Computed values

| Crystal | Symmetry | Case | Theory | Remark | Result |
|---|---|---|---|---|---|
| EuRu2As2 | I4/mmm | (101) surface, 11.6 Å film | PBEsol | - | average nearest-neighbor distance 2.534 angstrom; separation of the film's two opposite outermost atomic planes 10.65 angstrom; minimum atomic pair distance r$_{min}$ 2.339 angstrom |
| Br2 Cl4 K2 Mn1 | I4/mmm, No. 139 | (101) surface plane, slab thickness = 11.3 Å | HSE06 | - | average nearest-neighbor distance 2.544 angstrom; separation of the film's two opposite outermost atomic planes 9.164 angstrom; minimum atomic pair distance r$_{min}$ 2.269 angstrom |
| Ge2 Se2 Sn1 Te1 | Cmc2$_{1}$, No. 36 | (110) surface plane, slab thickness = 11.4 Å | HSE06 | - | average nearest-neighbor distance 2.623 angstrom; separation of the film's two opposite outermost atomic planes 10.04 angstrom; minimum atomic pair distance r$_{min}$ 2.517 angstrom |
| IrNi | I41/amd | (100) surface, 3.6 Å film | r²SCAN | - | average nearest-neighbor distance 2.455 angstrom; separation of the film's two opposite outermost atomic planes 2.018 angstrom; minimum atomic pair distance r$_{min}$ 2.437 angstrom |
| TaCoAl2 | P4/mmm | (110) surface, 12.0 Å film | r²SCAN | - | average nearest-neighbor distance 2.523 angstrom; separation of the film's two opposite outermost atomic planes 10.16 angstrom; minimum atomic pair distance r$_{min}$ 2.432 angstrom |
| Ir1 Ru2 Sc3 | P$\bar{3}$m1, No. 164 | (10$\bar{1}$0) surface plane, slab thickness = 11.7 Å | r²SCAN | - | average nearest-neighbor distance 2.686 angstrom; separation of the film's two opposite outermost atomic planes 10.33 angstrom; minimum atomic pair distance r$_{min}$ 2.584 angstrom |
| LuVO4 | P2/c | (001) surface, 10.1 Å film | PBEsol | - | average nearest-neighbor distance 1.817 angstrom; separation of the film's two opposite outermost atomic planes 9.689 angstrom; minimum atomic pair distance r$_{min}$ 1.689 angstrom |
| Ba4 I4 Te1 | C2/m, No. 12 | (010) surface plane, slab thickness = 4.9 Å | PBEsol | - | average nearest-neighbor distance 3.336 angstrom; separation of the film's two opposite outermost atomic planes 4.094 angstrom; minimum atomic pair distance r$_{min}$ 3.239 angstrom |
| Hf3 In1 Zn2 | P4/mmm, No. 123 | (110) surface plane, slab thickness = 8.5 Å | r²SCAN | - | average nearest-neighbor distance 2.857 angstrom; separation of the film's two opposite outermost atomic planes 6.713 angstrom; minimum atomic pair distance r$_{min}$ 2.793 angstrom |
| Cu1 Ni3 Sb1 Sn2 | Cm, No. 8 | (010) surface plane, slab thickness = 6.0 Å | PBEsol | - | average nearest-neighbor distance 2.481 angstrom; separation of the film's two opposite outermost atomic planes 4.270 angstrom; minimum atomic pair distance r$_{min}$ 2.448 angstrom |
| As2 Ga3 In1 N2 | P3m1, No. 156 | (11$\bar{2}$0) surface plane, slab thickness = 9.1 Å | PBEsol | - | average nearest-neighbor distance 2.135 angstrom; separation of the film's two opposite outermost atomic planes 8.832 angstrom; minimum atomic pair distance r$_{min}$ 1.828 angstrom |
| Zn3 Zr1 | P6$_{3}$/mmc, No. 194 | (0001) surface plane, slab thickness = 8.6 Å | r²SCAN | - | average nearest-neighbor distance 2.657 angstrom; separation of the film's two opposite outermost atomic planes 6.551 angstrom; minimum atomic pair distance r$_{min}$ 2.612 angstrom |
| As1 Mo1 P1 | C2/m, No. 12 | (110) surface plane, slab thickness = 5.9 Å | r²SCAN | - | average nearest-neighbor distance 2.408 angstrom; separation of the film's two opposite outermost atomic planes 5.190 angstrom; minimum atomic pair distance r$_{min}$ 2.290 angstrom |
| Ga3 Pt2 Sc3 | P$\bar{6}$2m, No. 189 | (10$\bar{1}$0) surface plane, slab thickness = 6.1 Å | r²SCAN | - | average nearest-neighbor distance 2.669 angstrom; separation of the film's two opposite outermost atomic planes 4.369 angstrom; minimum atomic pair distance r$_{min}$ 2.633 angstrom |
| Au6 Cu1 Sn12 | R$\bar{3}$, No. 148 | (10$\bar{1}$1) surface plane, slab thickness = 7.7 Å | r²SCAN | - | average nearest-neighbor distance 2.677 angstrom; separation of the film's two opposite outermost atomic planes 6.370 angstrom; minimum atomic pair distance r$_{min}$ 2.542 angstrom |
| F1 O7 Ta3 | Cmmm, No. 65 | (010) surface plane, slab thickness = 16.0 Å | HSE06 | - | average nearest-neighbor distance 1.950 angstrom; separation of the film's two opposite outermost atomic planes 15.73 angstrom; minimum atomic pair distance r$_{min}$ 1.865 angstrom |
| Ti6WIr5 | Cmmm | (010) surface, 19.3 Å film | r²SCAN | - | average nearest-neighbor distance 2.640 angstrom; separation of the film's two opposite outermost atomic planes 17.55 angstrom; minimum atomic pair distance r$_{min}$ 2.523 angstrom |
| vanadium disulfide (VS$_{2}$) | Cmce, No. 64 | ultrathin sheet, thickness of 2 layers | rev-vdW-DF2 | - | average nearest-neighbor distance 2.349 angstrom; separation of the outermost nuclei along the surface normal 8.956 angstrom; avg. interlayer spacing 5.977 angstrom |
| Al4 Np1 | Imma, No. 74 | (100) surface plane, slab thickness = 8.8 Å | PBEsol | not the ground state | average nearest-neighbor distance 2.766 angstrom; separation of the film's two opposite outermost atomic planes 6.846 angstrom; minimum atomic pair distance r$_{min}$ 2.605 angstrom |
| Ti4Mo3 | R-3m | (0001) surface, 12.8 Å film | r²SCAN | - | average nearest-neighbor distance 2.626 angstrom; separation of the film's two opposite outermost atomic planes 11.30 angstrom; minimum atomic pair distance r$_{min}$ 2.458 angstrom |
| Ag1 Al6 Ni1 Pt2 | P3m1, No. 156 | (11$\bar{2}$0) surface plane, slab thickness = 6.3 Å | r²SCAN | - | average nearest-neighbor distance 2.481 angstrom; separation of the film's two opposite outermost atomic planes 4.366 angstrom; minimum atomic pair distance r$_{min}$ 2.359 angstrom |
| Ge2 La1 Ni1 | Pnma, No. 62 | (001) surface plane, slab thickness = 15.7 Å | r²SCAN | - | average nearest-neighbor distance 2.539 angstrom; separation of the film's two opposite outermost atomic planes 14.26 angstrom; minimum atomic pair distance r$_{min}$ 2.257 angstrom |
| Gd1 Hg1 | Pm$\bar{3}$m, No. 221 | (110) surface plane, slab thickness = 13.1 Å | PBEsol | - | average nearest-neighbor distance 3.157 angstrom; separation of the film's two opposite outermost atomic planes 10.40 angstrom; minimum atomic pair distance r$_{min}$ 3.147 angstrom |
| Hg1 S2 Te1 Zn2 | Imm2, No. 44 | (100) surface plane, slab thickness = 4.0 Å | HSE06 | - | average nearest-neighbor distance 2.363 angstrom; separation of the film's two opposite outermost atomic planes 3.087 angstrom; minimum atomic pair distance r$_{min}$ 2.260 angstrom |